Calculated properties

Crystal & Space group & Method & Result \\
\hline
BeSnP2 & I-42d, tetragonal & hybrid DFT (HSE06) & net magnetic moment μ 0.0 μ_B/atom \\
Rb3LuGe2O7 & P6_3/mmc, hexagonal & r²SCANh & calculated minimum direct band gap 4.78 eV; density 5.14 g/cc; energy relative to the most stable decomposition products -44 meV/atom \\
BaZnSbP & P4/nmm, tetragonal & DFT (r2SCAN) & second-highest principal plasma energy divided by the highest 1; α_sol (flat surface) 53 %; plasmonic figure of merit −ε′/ε″ at 1064 nm 1.57; optical reflectance for 1064 nm light 65 %; polarization-dependent reflectance difference (1064 nm) 59 points \\
GaAl2GeO5N & Cm, monoclinic & hybrid DFT (HSE06) & calculated minimum direct band gap 4.20 eV; calculated band-gap energy (incl. SOC) 3.83 eV; density 4.91 g/cc; energy relative to the most stable decomposition products 70 meV/atom \\